With r2SCAN meta-GGA, we obtain for Ge on Y's site next to Hf on Y's site in cubic Y2O3 (Ia-3) (charge 0, on the Y site with 6 O at 2.28 Å and the Y site with 6 O at 2.25 to 2.33 Å) (remark: such values missed their lab check) an initial-state O 1s core-level binding energy shift relative to the pristine crystal for an atom 3.4 Å from the defect center of 0.12 eV, an initial-state O 1s core-level binding energy shift relative to the pristine crystal for an atom 3.6 Å from the defect center of 0.48 eV, an initial-state O 1s core-level binding energy shift relative to the pristine crystal for an atom 3.7 Å from the defect center of 0.41 eV and an initial-state O 1s core-level binding energy shift relative to the pristine crystal for an atom 3.9 Å from the defect center of 0.20 eV.
Calculations on interstitial H in amorphous Ga2O3 (180-atom sample no. 4, Fermi level at the conduction band minimum, against ½H2) with r2SCAN meta-GGA (remark: a learned potential made the glass; the activation energy is too high, to judge by measurements) yield a formation energy of the most stable site plus percolation barrier for migration, charge +1 of 0.89 eV.
With HSE06 hybrid DFT, we obtain for an N3-coordinated Si that takes the place of an Al dangling-bond atom near the interface of Si3N4 deposited on polar-face Al0.25Ga0.75N (0.7 Å inside Al0.25Ga0.75N from interface 1, where its (0001) metal face meets Si3N4) (remark: one site in one model) a net spin magnetic moment in charge state -1 of 1 Bohr magnetons, a nearest-neighbor distance of the Si atom, to N, charge state -1 of 1.876 angstrom, a q_IAO(Si), charge state -1 of 0.65 e and a Hirshfeld spin moment of the Ga atom carrying the most spin, charge state -1 of 0.36 Bohr magnetons.
Calculations on vacancy-compensated Y-doped Pca2₁ HfO2, Y on 6.25% of cation sites and vacancies on 1.56% of O sites (-2% biaxial strain relative to the polar phase's (111) plane, lowest-energy orientation for this phase, one Hf30Y2O63 SQS cell) with r2SCAN+rVV10 (remark: not checked against measurements) yield a calculated band gap (counting any defect levels) of 3.78 eV.
Calculations on an O atom (bonded to C, and to Cu of the surface) of intact adsorbed HCOOH on bare Cu2O(111) (coverage 0.81 per nm²) with HSE06 ΔSCF on r2SCAN+rVV10 geometries (remark: its lab check passed, but had no case like this; another termination may be more stable; the surface is metastable, as it has a lower form; partly dissociated, with a bond stretched by over 18%; includes a rearrangement of the slab) yield a binding energy E_b of the oxygen 1s level with respect to the vacuum level of the surface without adsorbates (calibrated to one measured line) of 537.78 eV and a ΔE_B(O 1s) relative to the substrate line of 2.11 eV.
With HSE06 hybrid DFT, we obtain for the Cl_i–As_Si pair in diamond cubic silicon (spin-polarized, total moment 0 μB at charge state +2 and 1 μB at charge state +1) (remark: one charge is never the lowest (negative U); the pair isn't bound at some charges; such barriers missed their lab check, and real ones can be far lower) a Marcus barrier for electron capture in charge state +2 of 0.12 eV and a Marcus barrier for hole capture in charge state +1 of 0.17 eV.
With DFT (PBEsol), we obtain for a B monomer on Pd(100) (remark: the saddle lies beneath the surface) a shortest adatom–Pd bond length at the saddle point of the hop with the lowest activation energy of 1.91 angstrom, an adatom height at the transition state of the easiest hop, relative to the clean surface's outermost atom of -0.56 angstrom, a net atomic charge from Bader analysis at the saddle of the easiest hop of 0.55 e and an unsigned Hirshfeld spin moment of the adatom in the transition state for the easiest hop of 0.00 Bohr magnetons.
Calculations on the Ta_Hf–Sr_Hf pair in ordered Hf0.5Zr0.5O2 (Pc) (ordered alloy, ground-state structure in each charge state) with DD-r2SCAN (remark: the spin is unsure; the pair may not be bound; not checked against measurements) yield a trace of the relaxation volume tensor for q = -3, E_F at the VBM of 15.9 Å^3, a relaxation volume ΔV_rel of the -3 charge state, Fermi energy at the conduction band edge of 9.4 Å^3, a biaxial strain coefficient of the formation energy ((001) plane, tensile strain positive) in charge state -3, Fermi energy at the valence-band maximum of -202 meV/% and a slope of defect formation energy vs. tensile strain, uniaxial stress along [100], charge -3, Fermi level at the valence band edge of -12 meV/%.
With r2SCAN+rVV10, we obtain for a freestanding anatase-phase (I41/amd) TiO2 nanosheet with (101) faces and 6 cation layers (2×1 surface cell, unpassivated surfaces, 1 Sr_Ti and 1 V_O per 39 Å² supercell, dopants in the first (outermost) cation layer) (remark: not checked against measurements; includes a lasting rearrangement of the host) a dopant-induced mean bond-vector change of cation layer 1 (layers counted from the face near the dopants) of 0.87 angstrom, a dopant-induced mean bond-vector change of cation layer 2 (layers counted from the face near the dopants) of 0.12 angstrom, a dopant-induced mean bond-vector change of cation layer 3 (layers counted from the face near the dopants) of 0.05 angstrom, a dopant-induced mean bond-vector change of cation layer 4 (layers counted from the face near the dopants) of 0.02 angstrom, a dopant-induced mean bond-vector change of cation layer 5 (layers counted from the face near the dopants) of 0.01 angstrom and a dopant-induced mean bond-vector change of cation layer 6 (layers counted from the face near the dopants) of 0.01 angstrom.
With HSE06 on r2SCAN geometries, we obtain for an O atom (bonded to 1 Ga and 2 Zn; 3.79 Å from the defect) at an O vacancy holding one H (charge +1; as H on metal; the missing O was bonded to 2 Ga and 1 Zn; nearest metals Ga at 1.7 Å, Ga at 1.7 Å, Zn at 2.6 Å, Ga at 3.5 Å and Zn at 3.5 Å) in In-Ga-Zn oxide (amorphous, 2:3:1 metal atomic ratio) (remark: such values missed their lab check; a learned potential made the glass; includes a lasting rearrangement of the glass) a nuclear quadrupole coupling constant C_Q of ¹⁷O of -3.13 MHz.
Calculations on the reactant complex (RC) for the ligand-exchange reaction NiCl2 + SiH(CH3)3 → NiHCl + SiCl(CH3)3 in the gas phase (2S+1 = 3) with ωB97M-V//ωB97X-D3(BJ) (remark: not checked against measurements) yield a relative enthalpy at 298 K (vs. separated reactants) of -59.8 kJ/mol.
With HSE06 ΔSCF, we obtain for an O atom (bonded to 1 Si at 1.58 Å and 1 Hf at 2.00 Å with an angle of 125°; 3.7 Å from the defect's centre; 0.7 Å into the amorphous SiO2 from the interface) at an O vacancy with added 2 F (charge 0; 0.7 Å into the orthorhombic Hf0.5Zr0.5O2 from the interface) in a stack of interface model of orthorhombic Hf0.5Zr0.5O2(100) on a-SiO2 (remark: atoms' shifts narrowly missed their lab check; one small model of the interface; the alloy is an ordered stand-in; includes this model's interface dipole) a ΔE_B(O 1s) relative to the mean defect-free o-Hf0.5Zr0.5O2 line of -0.45 eV.